Simulation summary

SrW2O6 in #12, (001) biaxial strain, ε = -0.5%
functional: HISS+SOC
calculated band gap: 3.07 eV

Au2Zn4GeSi in P-6m2
functional: DFT-PBEsol
energy of formation: 0.12 eV per atom

GaSb4P2As3 in Imm2
functional: DFT-PBEsol
energy of formation: 0.23 eV per atom

TaCu2 in #191
functional: DFT-r2SCAN
lowest optical phonon at the zone centre (negative if imaginary): 98.58 cm⁻¹
resistivity from phonons at 300 K (in the basal plane): 42.57 μΩ cm
resistivity from phonons at 300 K (along c): 5.081 μΩ cm
electron-phonon coupling constant λ: 0.256
electrons' mean free path at 300 K: 11.19 nm

Na2HgSnS4 in #82
functional: DFT-PBEsol
bulk modulus: 29 GPa

Ba2ScTiO6 in #225
functional: DFT (LDA)
energy of formation: -3.36 eV per atom

Na2CdSnCl6 in #146
functional: optB88-vdW
remark: doubtful: it includes the strain energy of another functional's geometry
energy of formation: -1.57 eV per atom

CsNa2Bi in Pmmn, at 6 GPa
functional: DFT (LDA)
volume: 26.0 Å³ per atom